Crystal; Symmetry; Case; Method; Remark; Result
KEuSb3; Fddd; -; PBE+U; -; magnetic moment 0.00 μB per atom
CrMoN2; P3m1; -; PET-OMat-S (machine-learned potential); -; bulk modulus 305 GPa
In4GaAlAs6; Cm; under 3 GPa; rSCAN; -; computed smallest direct gap 0.674 eV
Cd3SSe2; R3; biaxially strained by +2% in the (0001) plane; Stillinger-Weber (force field); -; "energy relative to the unstrained cell 7.897 meV/atom; mean in-plane stress, positive in tension 2.296 GPa"
NiAgAl3; P3m1; -; SevenNet-l3i5 (machine-learned potential); -; bulk modulus 114 GPa
Ba2ZrRuO6; Fm-3m; under 1.5 GPa; LAK; -; "density of states within about 0.2 eV of the Fermi level 0.256 states/eV per atom; spin polarisation near the Fermi level -100 %; largest spin moment on one atom 1.489 μB"
ZrP2S6; Fdd2; -; LAK; doubtful; electron effective mass 2.00 electron masses
ScIn2N3; Cmc2_1; -1% strain applied along the [001] axis; DFT (LDA); -; computed band gap 1.52 eV
Rh3Te8; R-3; -; DFT-PBEsol; -; density of states within about 0.4 eV of the Fermi level 0.340 states/eV per atom
HgNiO2; R-3m; in the unit cell of CdNiO2; DFT-PBEsol; -; magnetic moment 0.00 μB per atom
NiV2; Fm-3m; -; MACE-MPA-0 (machine-learned potential); -; "elastic constant C11 125.9 GPa; elastic constant C12 126.3 GPa; elastic constant C44 -0.05 GPa"
W3MoSe8; Pmm2; +1.5% biaxial strain in the (010) plane; PBE+D3(BJ); -; "longest distance from Se to its first shell of neighbours 2.543 Å; strain normal to the (010) plane -0.569 %"
MgYGaSnN4; Pm; -; PET-OMat-S (machine-learned potential); -; formation energy -0.64 eV per atom
TiTaNb3Ru5; Pm; -; SevenNet-l3i5 (machine-learned potential); -; volume 15.9 Å³ per atom
In3AsSb2; Imm2; +1.5% strain applied along the [100] axis; MACE-MPA-0 (machine-learned potential); without LO-TO splitting; highest zone-center phonon 197 cm⁻¹
Ir3AgCu4Al8; Cm; biaxially strained by -1% in the (100) plane; PET-OMAD-S (machine-learned potential); -; volume 14.5 Å³ per atom